monoclinic ZrO2 (P21/c), Ge on Zr's site, net spin 1 μB at charge +1 and 0 μB at charge 0
functional: HSE06
remark: the host also self-traps holes; from an extrapolated curve; such barriers missed their lab check, and real ones can be far lower
classical capture barrier from the configuration-coordinate curves (hole capture at charge 0): 0.05 eV
Marcus capture barrier (hole capture at charge 0): 0.06 eV

Si dangling bond (backed by two O and one Ge) near the interface of SiO2 on Ge(001), 1.1 Å into the amorphous SiO2 from interface 2, total charge +1, reaction: Si-H + H in a bond of the channel → bare Si + H2
functional: r2SCAN
remark: one path at one site in one model; the bonds that change differ from those named; more than one step, with one saddle converged; the same calculation in HSE06 missed its lab check
energy of the transition state relative to the neutral dangling bond alone, H2 in the gas and a hole at the valence edge of Ge: 1.21 eV

amorphous oxide with a metal composition of In:Ga:Zn = 1:3:2, H atom (of a hydroxyl; nearest O at 0.971 and 2.37 Å; its O has Ga at 1.94 Å (which has 5 O), Ga at 2.00 Å (5 O)) at an O vacancy holding two H (charge +2; as one H on metal and a hydroxyl; the missing O was bonded to 1 In, 1 Ga and 2 Zn; nearest metals Ga at 1.7 Å, Zn at 2.1 Å, Zn at 2.3 Å, In at 2.8 Å and Ga at 3.5 Å)
functional: LAK on r2SCAN geometries
remark: such values missed their lab check, which had only other elements; a learned potential made the glass
quadrupole coupling C_Q of ²H: 0.285 MHz
field-gradient asymmetry η: 0.10

F-loss channel forming CBrI⁻ in DEA to gaseous CFBrI
functional: CCSD(T)//ωB97X-D3(BJ)
remark: not checked against measurements
thermochemical threshold energy at 0 K: 2.09 eV

amorphous InGaZnO4 of low density (5.24 g/cm³), O atom (bonded to 2 In, 1 Ga and 1 Zn; 2.84 Å from the defect) at interstitial H (charge -1; as H on metal; nearest metals Ga at 1.6 Å, In at 2.0 Å, Ga at 2.9 Å, Ga at 3.1 Å and Ga at 3.1 Å)
functional: r2SCAN
remark: such values missed their lab check; a learned potential made the glass; usually not the lowest form at this charge
quadrupole coupling C_Q of ¹⁷O: 2.18 MHz
field-gradient asymmetry η: 0.65

wurtzite Al₀.₇₅Sc₀.₂₅N containing 8.33 at.% yttrium relative to total cations, uniform switching path through layered-hexagonal, (0001) film, ε_biax = -1%, one quasirandom Al₃₂Sc₁₂Y₄N₄₈ cell
functional: PBEsol
spontaneous polarization (half the charge switched along c): 113.7 μC/cm²

bare W(110) versus amorphous Si₃N₄ with 4.3 NH₂ and 4.3 NH per nm², initial uptake of MoCl5 after the inhibitor diethyl disulfide (100 Pa; a layer with a one-molecule gap in each cell wherever it stays), under 10 Pa of precursor
functional: transition-state theory on r2SCAN+rVV10 (no better than guessing on published processes)
remark: this method missed its lab check on sticking probabilities; first steps on ideal surfaces, not a film's selectivity; one patch of a glass that a learned potential made; the slab has a lower form; this approach missed its lab check on selectivity; uptake on Si3N4 may be too high; uptake on W(110) is rough
log10 of the uptake rate on W(110) over that on Si3N4 (250 °C): 0.0
log10 of the uptake rate on W(110) over that on Si3N4 (400 °C): 0.1
log10 of the uptake rate on W(110) over that on Si3N4 (550 °C): 0.5

non-crystalline In-Zn oxide of metal composition In:Zn = 1:2, O atom (bonded to 2 In and 1 Zn; to 3 In and 1 Zn without the defect; 2.16 Å from the defect) at an O vacancy (charge +2; the missing O was bonded to 3 In and 2 Zn; nearest metals Zn at 2.2 Å, In at 2.4 Å, In at 2.4 Å, Zn at 2.4 Å and In at 2.6 Å)
functional: HSE06 on r2SCAN geometries
remark: such values missed their lab check; a learned potential made the glass
quadrupole coupling C_Q of ¹⁷O: 4.64 MHz

gadolinium-doped ZrO₂, monoclinic P21/c polymorph, 6.25% cation-site substitution, 1.56% of O sites vacant as compensation, film constrained in plane to the (001) net of the polar phase, biaxially strained by +2%, own lowest-energy orientation, alloy modeled by one Zr₃₀Gd₂O₆₃ SQS
functional: HSE06 on r2SCAN+rVV10 geometries
remark: not checked against measurements; 4f levels left out
calculated band gap (counting any defect levels): 5.16 eV

SiBCN (amorphous, 8 at% H, model formula Si₂₈B₂₄N₅₄C₈H₁₀), reaction B-N + HF → B-F + H-N of one molecule with one B-N bond, at one 1.44 Å bond picked for a low transition state, with the attacked B bonded to 3 N, and the leaving N to 1 H, 1 B and 1 Si at angles of 116° and 118° to the bond
functional: r2SCAN on r2SCAN+rVV10 geometries
remark: not checked against measurements; the glass is a bond-switching model; this glass's gap and easiest reactions may be those of defects
energy of the molecule beside the bond before it reacts (relative to the free gas and the empty glass): -0.54 eV

polar o-Hf₀.₅Zr₀.₅O₂ with 6.25% of the cations replaced by Si, (001) film, -3% biaxial strain, Hf₁₅Zr₁₅Si₂O₆₄ SQS cell, homogeneous polarization switching via Pbcm with O crossing the cation planes
functional: r2SCAN+rVV10
volume per cation site (at the transition state): 31.89 Å³
calculated band gap (at the transition state): 4.33 eV

amorphous Al₂O₃ with 7.2×10¹⁴ OH/cm², Mo(C6H6)2 adsorbed on a full inhibitor layer of bis(dimethylamino)dimethylsilane (bound by SiMe2(NMe2)2 + H* → SiC4H12N* + C2H7N; 1.8 per nm²), less one molecule per cell,, slab cell with a surface area of 1.11 nm²
functional: transition-state theory on HSE06-D3(BJ)//r2SCAN+rVV10
remark: not checked against measurements; a structure isn't fully relaxed; one patch of a glass that a learned potential made; the slab has a lower form; with estimated vibrations
Arrhenius activation energy of molecular desorption (250 °C): 1.03 eV
log10 of the rate constant of molecular desorption in s⁻¹ (150 °C): 4.1
log10 of the rate constant of molecular desorption in s⁻¹ (250 °C): 6.5
log10 of the rate constant of molecular desorption in s⁻¹ (350 °C): 8.1

cubic GaN (F-43m), slip by 1/6[11-2] on the (111) plane, glide set, on the plane adjacent to a pre-existing intrinsic stacking fault, as in twinning
functional: r2SCAN
remark: not checked against measurements
unstable stacking fault energy (relaxed only along the normal, relative to the perfect crystal): 1819 mJ/m²
fraction of the slip at the energy's maximum (relaxed only along the normal): 0.5
greatest restoring stress (relaxed only along the normal): 32.98 GPa
fault energy after the whole slip (relaxed only along the normal, relative to the perfect crystal): -54.7 mJ/m²

atomic O adsorbed on bare IrO2(110), coverage 0.83 per nm²
functional: r2SCAN+rVV10
remark: the thin slab distorts
net Bader charge on the adsorbate: -0.53 e
work function change on adsorption: 0.33 eV
magnitude of the adsorbate's Hirshfeld spin moment: 0.82 μB

neutral complex [ZnF(OH)(H₂O)₃] in water, trigonal-bipyramidal coordination, total spin 0
functional: B3LYP-D4/C-PCM with no outer waters
bond length from Zn to F: 1.912 Å
bond length from Zn to hydroxide: 1.918 Å
shortest bond length from Zn to water: 2.130 Å
longest bond length from Zn to water: 2.241 Å

isolated Zr⁰–Sn⁰ atom pair, vs. Ecm, classical scattering on the repulsive part of V(r), lowest state found
functional: scalar-relativistic Hartree-Fock
remark: not checked against measurements
momentum-transfer cross section (at 100 eV): 5.49 Å²
momentum-transfer cross section (at 300 eV): 3.36 Å²
momentum-transfer cross section (at 1000 eV): 1.86 Å²
momentum-transfer cross section (at 3000 eV): 0.997 Å²

non-crystalline Ga-Zn oxide of metal composition Ga:Zn = 1:1, O atom (bonded to 2 Ga and 1 Zn; 2.84 Å from the defect) at an O vacancy holding one H (charge +1; as H on metal; the missing O was bonded to 2 Ga and 2 Zn; nearest metals Zn at 1.8 Å, Zn at 2.0 Å, Ga at 2.5 Å, Zn at 3.0 Å and Ga at 3.0 Å)
functional: r2SCAN
remark: not checked against measurements; a learned potential made the glass; without the cell's charged background, about 0.2 eV higher per unit of positive charge; with the core hole its sign may differ
initial-state O 1s binding-energy shift (relative to its element's mean in the defect-free film): 0.03 eV
initial-state O 1s binding-energy shift (relative to the same atom without the defect): 0.24 eV

the aqueous cleavage of the Ge-Ge bond of GeH2(GeH3)-GeH3 (a cluster model of germanium) by water (helped by H3PO4), 3 further explicit waters, etchant at 1 mol/L, direct path with no adduct
functional: B3LYP-D4/C-PCM
remark: this method missed its lab check; ωB97M-V's barriers for Ge and SiGe are far above those from measured etch rates
Gibbs energy rise at 25 °C (between the two points that set ωB97M-V's barrier): 185.1 kJ/mol

isolated C⁰–Te⁰ atom pair, lowest unrestricted SCF solution located
functional: scalar-relativistic PBE0
remark: unlike r2SCAN's
net number of unpaired spins (1 Å apart): 0.00

the gas-phase dissociative electron attachment e⁻ + SiH2ClBr → SiHClBr⁻ + H
functional: CCSD(T)//ωB97X-D3(BJ)
remark: not checked against measurements
thermochemical threshold energy at 0 K: 1.40 eV

Pd substituted at the W position in non-crystalline W₂N, site-averaged
functional: RPBE on r2SCAN geometries
remark: not checked against measurements; a learned potential made the glass; sites were chosen for an easy hop of the host's atom
binding energy to a neighbouring W vacancy (positive if they attract): 0.05 eV

peroxide defect formed by hole self-trapping (charge state +2) in amorphous In-Ga-Zn-O (In:Ga:Zn = 10:1:1)
functional: r2SCAN
remark: a learned potential made the glass; not checked against measurements, and a related check on crystals missed
standard deviation over sites at the top of the valence band of the transition level (+2/0): 0.14 eV
standard deviation over sites at the top of the valence band of the transition level above valence band (+2/0): 0.12 eV

reactant complex of the gas-phase insertion WH2Cp2 + SiH2 → WH(SiH3)Cp2, singlet state
functional: ωB97X-D3(BJ)
entropy at 298 K and 1 bar relative to the separated reactants: -145.5 J/(mol K)
total Hirshfeld charge on the first reactant's atoms: 0.37 e

gas-phase reaction BBr3(PH3) → BBr3 + PH3
functional: a collision-limit estimate on r2SCAN-D4//PBE0-D3(BJ)
remark: not checked against measurements
log10 of an upper bound on the high-pressure rate constant in s⁻¹ (200 °C): 12.6